When Ti3Nb3Sn2 (R32) is calculated with r2SCAN, the shear modulus is 36 GPa and the Young's modulus is 100 GPa.